Computed values

compound & space group & case & experiment & theory & result \\
\hline
rock-salt ZrC & Fm-3m & +2% uniaxial strain along [111], other dimensions held & - & CHGNet 0.3.0 (machine-learned potential) & lowest q = 0 optical phonon frequency ν$_{opt}$ (minus sign if imaginary) 116.5 cm⁻¹ \\
rhombohedral TlCu$_2$InCl$_6$ & R$\bar{3}$, No. 148 & - & - & PET-OMat-S (machine-learned potential) & lowest q = 0 optical phonon frequency ν$_{opt}$ (minus sign if imaginary) 28.24 cm⁻¹ \\
trigonal K$_2$GaO$_2$F & P$\bar{3}$m1, No. 164 & - & - & DFT (PBEsol) & lowest q = 0 optical phonon frequency ν$_{opt}$ (minus sign if imaginary) 91.53 cm⁻¹ \\
hexagonal KIF$_2$ & P6$_3$/mmc, No. 194 & - & - & HSEsol & lowest q = 0 optical phonon frequency ν$_{opt}$ (minus sign if imaginary) -28.18 cm⁻¹ \\
tetragonal Y$_2$NBi & P4/nmm, No. 129 & - & - & DFT (PBEsol) & lowest q = 0 optical phonon frequency ν$_{opt}$ (minus sign if imaginary) 49.82 cm⁻¹ \\
ZnCdSn2P2As2 & C2 & +1% uniaxial strain along [001] & - & DFT (r2SCAN) & lowest q = 0 optical phonon frequency ν$_{opt}$ (minus sign if imaginary) 62.01 cm⁻¹ \\
tetragonal NbPtAl$_2$ & P4/mmm, No. 123 & +0.75% axial strain in the [001] direction & - & hybrid DFT (HSE06) & lowest q = 0 optical phonon frequency ν$_{opt}$ (minus sign if imaginary) 92.67 cm⁻¹ \\
monoclinic In$_2$GaAsPSb & Cm, No. 8 & shear strain of +1.12% between the [100] and [010] directions & - & DFT (PBEsol) & lowest q = 0 optical phonon frequency ν$_{opt}$ (minus sign if imaginary) 45.56 cm⁻¹ \\
RbIn2BiI6 & R3 & - & - & hybrid DFT (HSE06) & lowest q = 0 optical phonon frequency ν$_{opt}$ (minus sign if imaginary) 22.79 cm⁻¹ \\
CuIn4AlS8 & P-42m & - & - & hybrid DFT (HSE06) & lowest q = 0 optical phonon frequency ν$_{opt}$ (minus sign if imaginary) 52.82 cm⁻¹ \\
monoclinic ClF & P2$_1$/c, No. 14 & - & - & rVV10 & lowest q = 0 optical phonon frequency ν$_{opt}$ (minus sign if imaginary) 47.93 cm⁻¹ \\
cubic MgRhCuSn & F$\bar{4}$3m, No. 216 & - & - & HSE03 & lowest q = 0 optical phonon frequency ν$_{opt}$ (minus sign if imaginary) 101.6 cm⁻¹ \\
Mg2CdHg4S7 & R3m & +1.5% biaxial strain in the (0001) plane & - & PET-MAD-S 1.6+D3(BJ) (machine-learned potential) & lowest q = 0 optical phonon frequency ν$_{opt}$ (minus sign if imaginary) 16.03 cm⁻¹ \\
orthorhombic Lu$_2$CuO$_4$ & Cmce, No. 64 & - & - & MACE-MPA-0 (machine-learned potential) & lowest q = 0 optical phonon frequency ν$_{opt}$ (minus sign if imaginary) -179.3 cm⁻¹ \\
triclinic InGaBi$_2$O$_8$ & P$\bar{1}$, No. 2 & - & - & DFT (PBEsol) & lowest q = 0 optical phonon frequency ν$_{opt}$ (minus sign if imaginary) 65.65 cm⁻¹ \\
orthorhombic BaCaZnBi$_2$ & Cmc2$_1$, No. 36 & - & - & DFT (r2SCAN) & lowest q = 0 optical phonon frequency ν$_{opt}$ (minus sign if imaginary) 42.44 cm⁻¹ \\
hexagonal RbYS$_2$ & P6$_3$/mmc, No. 194 & - & - & DFT (r2SCAN) & lowest q = 0 optical phonon frequency ν$_{opt}$ (minus sign if imaginary) 47.26 cm⁻¹ \\
trigonal Be$_3$ZnS$_3$Se & P3m1, No. 156 & - & - & MACE-MPA-0 (machine-learned potential) & lowest q = 0 optical phonon frequency ν$_{opt}$ (minus sign if imaginary) 76.01 cm⁻¹ \\
zincblende ZnS & - & -1% axial strain in the [001] direction & unstrained ZnS (cubic, F-43m): electronic permittivity 5.1 (298 K), refractive index 2.36 (polycrystal, at 600 nm, CVD, hot isostatically pressed, multispectral grade); unstrained ZnS (wurtzite, P63mc): size of the birefringence 0.004 (single crystal, at 1400 nm) & DFT (PBEsol) & lowest q = 0 optical phonon frequency ν$_{opt}$ (minus sign if imaginary) 280.5 cm⁻¹; ε$_∞$ (isotropic average) 6.063; zero-frequency electronic refractive index (directional average) 2.462; double refraction (n$_e$ − n$_o$) -0.011 \\
hexagonal Ti$_6$MoAlC$_4$ & P$\bar{6}$m2, No. 187 & - & - & DFT (PBEsol) & lowest q = 0 optical phonon frequency ν$_{opt}$ (minus sign if imaginary) 35.90 cm⁻¹ \\
tetragonal HfPtPdCu & I$\bar{4}$m2, No. 119 & biaxially strained by +0.8% in the (001) plane & - & hybrid DFT (HSE06) & lowest q = 0 optical phonon frequency ν$_{opt}$ (minus sign if imaginary) 122.6 cm⁻¹ \\
monoclinic Ga$_3$GeCN$_3$ & Pm, No. 6 & lattice fixed to that of Ga$_3$SiCN$_3$ & - & DFT (r2SCAN) & lowest q = 0 optical phonon frequency ν$_{opt}$ (minus sign if imaginary) 141.0 cm⁻¹; ε$_∞$ (isotropic average) 5.734; zero-frequency electronic refractive index (directional average) 2.395 \\
cubic MgTiRhAl & F$\bar{4}$3m, No. 216 & - & - & DFT (r2SCAN) & lowest q = 0 optical phonon frequency ν$_{opt}$ (minus sign if imaginary) 182.1 cm⁻¹; mean phonon thermal conductivity κ$_{ph}$ at a temperature of 300 K 11.85 W/(m·K); κ$_l$,avg (300 K, no isotope scattering) 12.02 W/(m·K) \\
tetragonal TaNi & P4/mmm, No. 123 & - & - & DFT (PBEsol) & lowest q = 0 optical phonon frequency ν$_{opt}$ (minus sign if imaginary) 173.6 cm⁻¹; phonon-limited in-plane resistivity ρ$_{ab}$ at room temperature 15.42 micro-ohm cm; phonon-limited resistivity along the c axis at room temperature 14.83 micro-ohm cm; electron-phonon mass enhancement parameter λ 0.606; electronic mean free path at room temperature 4.308 nm \\